Simulation summary

With PBEsol, we obtain for intermetallic ScRhIn5 (#123) a ΔH_f of -0.40 eV atom⁻¹.